First-principles data

compound, case, functional, remark, "difference of the Ta 4f binding energy from that of gaseous TaF5 (the solid's counted from the Fermi level, and the gas's from the vacuum level) [eV]", core-level Ta 4f binding-energy shift (relative to the mean line inside the electrode without the defect) [eV], initial-state part of the Ta 4f shift (relative to the mean line inside the electrode without the defect) [eV], final-state (screening) part of the Ta 4f shift (relative to the mean line inside the electrode without the defect) [eV]
TaN–monoclinic HfO2–TaN junction with all three layers (001)-oriented, Ta atom (bonded to 5 N at 1.97 to 2.53 Å; 2.0 Å from the defect's centre; in the electrode's outer plane) at an O vacancy (2.0 Å into the monoclinic HfO2(001) from the electrode's outer plane) in a stack, PBEsol ΔSCF on r²SCAN geometries, "atoms' shifts narrowly missed their lab check; one small model of the interface; the stack has a lower, rebuilt form; atoms move off their sites", -11.20, 0.30, 0.29, 0.01